Simulation summary

[RPBE//rev-vdW-DF2] the reaction [CH3][N]1[SiH]2[N]([CH3])[C]12[CH3]* → cyclo[C(CH3)(NCH3)N(CH3)SiH]* on Ni/Si-terminated NiSi(010) (axes b < a < c) (remark: it probably has a faster way to split; further bonds break past the saddle; the top lies below the separated reactants or products): apparent activation energy relative to the gas-phase reactant = -1.19 eV
[RPBE on r2SCAN geometries] WSi2 (tungsten disilicide) in I4/mmm, vanadium diffusing by the vacancy mechanism, W-site substitutional–vacancy pair, vacancy also on the W site (remark: not checked against measurements; an upper bound; activation energies built on it missed their lab check): E_m in the (001) plane = 6.43 eV, upper bound on the barrier to 3D long-range migration, E_m = 8.65 eV, highest saddle-point energy for solute jumps, relative to the most stable solute–vacancy pair = 5.69 eV